First-principles data

* orthorhombic ZnYCsTe3 (Cmcm, No. 63): r²SCAN+rVV10 average electron effective mass 0.56 m_0
* tetragonal AlYN2 (I-42d, No. 122): r2SCAN meta-GGA density ρ 4.69 g/cm^3, atomisation energy per atom 5.86 eV per atom
* orthorhombic Sn2Ta (Fddd, No. 70): r2SCAN meta-GGA RMS Fermi velocity vF,rms 4.57 10⁵ m/s
* orthorhombic Li2Sb (Cmcm, No. 63): r²SCAN+rVV10 total magnetic moment per atom 0.00 μB per atom